Computed values

Hf$_{0.5}$Zr$_{0.5}$O$_{2}$ + 3.12 at.% Zn (cation basis), orthorhombic Pbca, antipolar, with 1.56% of O sites empty to balance the dopant charge, zero external stress, random alloy modelled by one Zr$_{16}$Hf$_{15}$ZnO$_{63}$ SQS / r2SCAN+rVV10 / average effective coordination number of Zn 5.9 / mean bond length of zinc atoms 2.142 angstrom / average effective coordination number of Hf 6.7 / mean bond length of hafnium atoms 2.127 angstrom / average effective coordination number of Zr 6.8 / mean bond length of zirconium atoms 2.148 angstrom
ZnO, layered hexagonal, buckling suppressed by constraint, Mg dopant on 50% of cation sites, in-plane lattice fixed to that of wurtzite (0001) at -3% biaxial strain, one Zn$_{24}$Mg$_{24}$O$_{48}$ special quasirandom structure / r2SCAN+rVV10 / average effective coordination number of Zn 3.1 / mean bond length of zinc atoms 1.848 angstrom / average effective coordination number of Mg 3.9 / mean bond length of magnesium atoms 1.904 angstrom / average effective coordination number of O 3.5 / mean bond length of oxygen atoms 1.875 angstrom
t-phase ZrO$_{2}$ (space group P42/nmc) with 3.12 cation% Zn and 3.12 cation% W, zero external stress, random alloy modelled by one Zr$_{30}$ZnWO$_{64}$ SQS / r2SCAN+rVV10 / average effective coordination number of Zn 4.4 / mean bond length of zinc atoms 2.040 angstrom / average effective coordination number of Zr 6.5 / mean bond length of zirconium atoms 2.144 angstrom / average effective coordination number of W 5.1 / mean bond length of tungsten atoms 1.879 angstrom
wurtzite Al0.67Sc0.33N with Zn on 8.33% of the cation sites and Ti on 8.33% of the cation sites, stress-free, one quasi-random Al24Sc16Ti4Zn4N48 cell / r2SCAN+rVV10 / average effective coordination number of Zn 3.9 / mean bond length of zinc atoms 2.051 angstrom / average effective coordination number of N 3.7 / mean bond length of nitrogen atoms 1.958 angstrom
wurtzite ZnO with Na on 4.17% of the cation sites and Sc on 4.17% of the cation sites, stress-free, one quasi-random Zn44Na2Sc2O48 cell / r2SCAN+rVV10 / average effective coordination number of Zn 4.0 / mean bond length of zinc atoms 1.967 angstrom / average effective coordination number of Na 4.0 / mean bond length of sodium atoms 2.196 angstrom / average effective coordination number of Sc 4.0 / mean bond length of scandium atoms 1.989 angstrom
wurtzite Zn0.67Mg0.33O with Be on 8.33% of the cation sites, stress-free, one quasi-random Zn28Mg16Be4O48 cell / r2SCAN+rVV10 / average effective coordination number of Zn 4.0 / mean bond length of zinc atoms 1.967 angstrom / average effective coordination number of Mg 4.0 / mean bond length of magnesium atoms 1.959 angstrom / average effective coordination number of Be 3.9 / mean bond length of beryllium atoms 1.706 angstrom
layered hexagonal (held flat) ZnO with Li on 16.7% of the cation sites and B on 16.7% of the cation sites, stress-free, one quasi-random Zn32Li8B8O48 cell / r2SCAN+rVV10 / average effective coordination number of Zn 3.8 / mean bond length of zinc atoms 1.978 angstrom / average effective coordination number of Li 3.6 / mean bond length of lithium atoms 1.956 angstrom / average effective coordination number of B 3.1 / mean bond length of boron atoms 1.407 angstrom
wurtzite ZnO doped with 33.3% Ca on the cation sites, zero external stress, random alloy modelled by one Zn$_{32}$Ca$_{16}$O$_{48}$ SQS / r2SCAN+rVV10 / average effective coordination number of Zn 4.0 / mean bond length of zinc atoms 1.984 angstrom / average effective coordination number of Ca 4.1 / mean bond length of calcium atoms 2.224 angstrom / average effective coordination number of O 3.7 / mean bond length of oxygen atoms 2.032 angstrom
wurtzite ZnO doped with 16.7% Mg on the cation sites, (0001) film, in-plane biaxial strain +2%, a single quasi-random Zn$_{40}$Mg$_{8}$O$_{48}$ configuration / r2SCAN+rVV10 / average effective coordination number of Zn 4.0 / mean bond length of zinc atoms 1.982 angstrom / average effective coordination number of Mg 4.0 / mean bond length of magnesium atoms 1.975 angstrom / average effective coordination number of O 4.0 / mean bond length of oxygen atoms 1.981 angstrom
wurtzite ZnO:Ti with 2.08% cation-site substitution and 2.08% of cation sites vacant for charge compensation, zero external stress, random alloy modelled by one Zn$_{46}$TiO$_{48}$ SQS / r2SCAN+rVV10 / average effective coordination number of Zn 4.0 / mean bond length of zinc atoms 1.964 angstrom / average effective coordination number of Ti 3.9 / mean bond length of titanium atoms 1.831 angstrom / average effective coordination number of O 3.9 / mean bond length of oxygen atoms 1.960 angstrom
wurtzite ZnO doped with 8.33% Be on the cation sites, (0001) film, in-plane biaxial strain -2%, a single quasi-random Zn$_{44}$Be$_{4}$O$_{48}$ configuration / r2SCAN+rVV10 / average effective coordination number of Zn 4.0 / mean bond length of zinc atoms 1.951 angstrom / average effective coordination number of Be 4.0 / mean bond length of beryllium atoms 1.674 angstrom / average effective coordination number of O 3.8 / mean bond length of oxygen atoms 1.908 angstrom
wurtzite Zn$_{0.67}$Mg$_{0.33}$O:Al with 8.33% cation-site substitution and 4.17% of cation sites vacant for charge compensation, zero external stress, random alloy modelled by one Zn$_{26}$Mg$_{16}$Al$_{4}$O$_{48}$ SQS / r2SCAN+rVV10 / average effective coordination number of Zn 3.9 / mean bond length of zinc atoms 1.966 angstrom / average effective coordination number of Mg 3.9 / mean bond length of magnesium atoms 1.961 angstrom / average effective coordination number of Al 4.0 / mean bond length of aluminum atoms 1.788 angstrom
wurtzite ZnO with Mg on 33.3% of the cation sites, (0001) film at +3% biaxial strain, one quasi-random Zn32Mg16O48 cell / r2SCAN+rVV10 / average effective coordination number of Zn 4.0 / mean bond length of zinc atoms 1.990 angstrom / average effective coordination number of Mg 4.0 / mean bond length of magnesium atoms 1.983 angstrom / average effective coordination number of O 4.0 / mean bond length of oxygen atoms 1.988 angstrom
wurtzite ZnO doped with 4.17% Mg on the cation sites, zero external stress, random alloy modelled by one Zn$_{46}$Mg$_{2}$O$_{48}$ SQS / r2SCAN+rVV10 / average effective coordination number of Zn 4.0 / mean bond length of zinc atoms 1.967 angstrom / average effective coordination number of Mg 4.0 / mean bond length of magnesium atoms 1.957 angstrom / average effective coordination number of O 4.0 / mean bond length of oxygen atoms 1.967 angstrom
antipolar orthorhombic (Pbca) Hf0.5Zr0.5O2 with Zn on 6.25% of the cation sites and compensating vacancies on 3.12% of the O sites, stress-free, one quasi-random Hf15Zr15Zn2O62 cell / r2SCAN+rVV10 / average effective coordination number of Zn 5.1 / mean bond length of zinc atoms 2.103 angstrom / average effective coordination number of Hf 6.6 / mean bond length of hafnium atoms 2.121 angstrom / average effective coordination number of Zr 6.7 / mean bond length of zirconium atoms 2.146 angstrom
zinc blende ZnO with uncompensated vacancies on 6.25% of the O sites, unstrained Zn$_{48}$O$_{45}$ supercell / r2SCAN+rVV10 / average effective coordination number of Zn 3.7 / mean bond length of zinc atoms 1.966 angstrom / average effective coordination number of O 4.0 / mean bond length of oxygen atoms 1.965 angstrom
wurtzite Zn$_{0.67}$Mg$_{0.33}$O:Ti with 2.08% cation-site substitution and 2.08% of cation sites vacant for charge compensation, zero external stress, random alloy modelled by one Zn$_{30}$Mg$_{16}$TiO$_{48}$ SQS / r2SCAN+rVV10 / average effective coordination number of Zn 4.0 / mean bond length of zinc atoms 1.969 angstrom / average effective coordination number of Mg 4.0 / mean bond length of magnesium atoms 1.963 angstrom / average effective coordination number of Ti 3.9 / mean bond length of titanium atoms 1.837 angstrom
Zn-substituted m-phase Hf$_{0.5}$Zr$_{0.5}$O$_{2}$ (P21/c) with a Zn cation fraction of 3.12% and a compensating O-vacancy fraction of 1.56%, lattice-matched to the polar phase's (111) plane under 0% biaxial strain, own minimum-energy orientation, cation disorder from a single Zr$_{16}$Hf$_{15}$ZnO$_{63}$ SQS / r2SCAN+rVV10 (remark: the monoclinic phase is strongly distorted) / average effective coordination number of Zn 4.8 / mean bond length of zinc atoms 2.084 angstrom / average effective coordination number of Hf 6.2 / mean bond length of hafnium atoms 2.115 angstrom / average effective coordination number of Zr 6.1 / mean bond length of zirconium atoms 2.126 angstrom
ZnO, layered hexagonal, buckling suppressed by constraint, Mg dopant on 33.3% of cation sites, zero external stress, random alloy modelled by one Zn$_{32}$Mg$_{16}$O$_{48}$ SQS / r2SCAN+rVV10 / average effective coordination number of Zn 4.6 / mean bond length of zinc atoms 2.037 angstrom / average effective coordination number of Mg 4.8 / mean bond length of magnesium atoms 2.029 angstrom / average effective coordination number of O 4.7 / mean bond length of oxygen atoms 2.034 angstrom
wurtzite-type Zn$_{0.67}$Mg$_{0.33}$O containing 8.33 at.% substitutional selenium on an anion basis, zero external stress, random alloy modelled by one Zn$_{32}$Mg$_{16}$O$_{44}$Se$_{4}$ SQS / r2SCAN+rVV10 / average effective coordination number of Zn 3.7 / mean bond length of zinc atoms 1.990 angstrom / average effective coordination number of Mg 4.0 / mean bond length of magnesium atoms 1.976 angstrom / average effective coordination number of Se 4.2 / mean bond length of selenium atoms 2.379 angstrom
zincblende Zn$_{0.67}$Mg$_{0.33}$O with 8.33% Sr cation substitution, zero external stress, random alloy modelled by one Zn$_{28}$Mg$_{16}$Sr$_{4}$O$_{48}$ SQS / r2SCAN+rVV10 / average effective coordination number of Zn 4.0 / mean bond length of zinc atoms 1.979 angstrom / average effective coordination number of Mg 4.0 / mean bond length of magnesium atoms 1.966 angstrom / average effective coordination number of Sr 4.0 / mean bond length of strontium atoms 2.330 angstrom
zinc-doped Hf$_{0.5}$Zr$_{0.5}$O$_{2}$ in the polar Pca2_1 phase, Zn on 9.38% of cation sites with compensating V_O on 4.69% of O sites, zero external stress, random alloy modelled by one Zr$_{15}$Hf$_{14}$Zn$_{3}$O$_{61}$ SQS / r2SCAN+rVV10 / average effective coordination number of Zn 4.9 / mean bond length of zinc atoms 2.076 angstrom / average effective coordination number of Hf 6.4 / mean bond length of hafnium atoms 2.115 angstrom / average effective coordination number of Zr 6.6 / mean bond length of zirconium atoms 2.140 angstrom
wurtzite Zn$_{0.67}$Mg$_{0.33}$O:Ce with 2.08% cation-site substitution and 2.08% of cation sites vacant for charge compensation, zero external stress, random alloy modelled by one Zn$_{30}$Mg$_{16}$CeO$_{48}$ SQS / r2SCAN+rVV10 / average effective coordination number of Zn 4.0 / mean bond length of zinc atoms 1.971 angstrom / average effective coordination number of Mg 4.0 / mean bond length of magnesium atoms 1.960 angstrom / average effective coordination number of Ce 4.3 / mean bond length of cerium atoms 2.200 angstrom
zincblende ZnO with 8.33% Be cation substitution, zero external stress, random alloy modelled by one Zn$_{44}$Be$_{4}$O$_{48}$ SQS / r2SCAN+rVV10 / average effective coordination number of Zn 4.0 / mean bond length of zinc atoms 1.963 angstrom / average effective coordination number of Be 4.0 / mean bond length of beryllium atoms 1.687 angstrom / average effective coordination number of O 3.8 / mean bond length of oxygen atoms 1.921 angstrom
wurtzite ZnO with Cd on 25% of the cation sites, (0001) film at +3% biaxial strain, one quasi-random Zn36Cd12O48 cell / r2SCAN+rVV10 / average effective coordination number of Zn 4.0 / mean bond length of zinc atoms 1.992 angstrom / average effective coordination number of Cd 4.1 / mean bond length of cadmium atoms 2.202 angstrom / average effective coordination number of O 3.8 / mean bond length of oxygen atoms 2.024 angstrom
Li-substituted wurtzite Zn$_{0.67}$Mg$_{0.33}$O, 8.33% on cation sites, with 4.17% of O sites vacant to compensate, zero external stress, random alloy modelled by one Zn$_{28}$Mg$_{16}$Li$_{4}$O$_{46}$ SQS / r2SCAN+rVV10 / average effective coordination number of Zn 3.9 / mean bond length of zinc atoms 1.963 angstrom / average effective coordination number of Mg 3.9 / mean bond length of magnesium atoms 1.958 angstrom / average effective coordination number of Li 3.0 / mean bond length of lithium atoms 1.892 angstrom
wurtzite ZnO with Si on 2.08% of the cation sites and compensating vacancies on 2.08% of the cation sites, stress-free, one quasi-random Zn46SiO48 cell / r2SCAN+rVV10 / average effective coordination number of Zn 3.9 / mean bond length of zinc atoms 1.964 angstrom / average effective coordination number of Si 4.0 / mean bond length of silicon atoms 1.653 angstrom / average effective coordination number of O 3.8 / mean bond length of oxygen atoms 1.943 angstrom
zincblende ZnO with 8.33% Sr cation substitution, zero external stress, random alloy modelled by one Zn$_{44}$Sr$_{4}$O$_{48}$ SQS / r2SCAN+rVV10 / average effective coordination number of Zn 4.0 / mean bond length of zinc atoms 1.972 angstrom / average effective coordination number of Sr 4.0 / mean bond length of strontium atoms 2.346 angstrom / average effective coordination number of O 3.8 / mean bond length of oxygen atoms 1.978 angstrom